First-principles data

Within HSE06, Ag2ZnGeTe4 in I-4 (temperature: 300) is found to have a largest eigenvalue of the κ_l tensor at 300 K (HSE06 + BTE) of 1.61 W/m-K, an average isotopically pure lattice thermal conductivity at 300 K (BTE, HSE06) of 1.59 W/m-K, a HSE06-BTE ratio of four-phonon to total scattering for heat-conducting modes at T = 300 K of 21.7 %, a thermal-conductivity-weighted median phonon mean free path at 300 K from HSE06 BTE calculations of 84.7 nm, a κ_ph(300 K) along a from HSE06 Boltzmann transport calculations of 1.56 W/m-K and a lattice thermal conductivity along the b axis at 300 K from the Boltzmann transport equation with HSE06 of 1.56 W/m-K. Ba2HfO6Sn in #225 (temperature: 300) was studied in HSE06, where its largest eigenvalue of the κ_l tensor at 300 K (HSE06 + BTE) equals 8.34 W/m-K, its average isotopically pure lattice thermal conductivity at 300 K (BTE, HSE06) equals 8.41 W/m-K, its HSE06-BTE ratio of four-phonon to total scattering for heat-conducting modes at T = 300 K equals 13.2 %, its thermal-conductivity-weighted median phonon mean free path at 300 K from HSE06 BTE calculations equals 16.2 nm, its κ_ph(300 K) along a from HSE06 Boltzmann transport calculations equals 8.34 W/m-K and its lattice thermal conductivity along the b axis at 300 K from the Boltzmann transport equation with HSE06 equals 8.34 W/m-K. Ga10MgO16 in #160 (temperature: 300) was studied in HSE06, where its largest eigenvalue of the κ_l tensor at 300 K (HSE06 + BTE) equals 13.13 W/m-K, its average isotopically pure lattice thermal conductivity at 300 K (BTE, HSE06) equals 12.58 W/m-K, its HSE06-BTE ratio of four-phonon to total scattering for heat-conducting modes at T = 300 K equals 3.7 %, its thermal-conductivity-weighted median phonon mean free path at 300 K from HSE06 BTE calculations equals 93.9 nm, its κ_ph(300 K) along a from HSE06 Boltzmann transport calculations equals 12.18 W/m-K and its lattice thermal conductivity along the b axis at 300 K from the Boltzmann transport equation with HSE06 equals 12.18 W/m-K. Within HSE06, monticellite (CaMgO4Si) (temperature: 300) is found to have a largest eigenvalue of the κ_l tensor at 300 K (HSE06 + BTE) of 6.72 W/m-K, an average isotopically pure lattice thermal conductivity at 300 K (BTE, HSE06) of 6.05 W/m-K, a HSE06-BTE ratio of four-phonon to total scattering for heat-conducting modes at T = 300 K of 6.2 %, a thermal-conductivity-weighted median phonon mean free path at 300 K from HSE06 BTE calculations of 22.6 nm, a κ_ph(300 K) along a from HSE06 Boltzmann transport calculations of 4.43 W/m-K and a lattice thermal conductivity along the b axis at 300 K from the Boltzmann transport equation with HSE06 of 6.72 W/m-K. In the lab, it shows a thermal conductivity of 3.19 W/(m K) (monticellite, 298 K).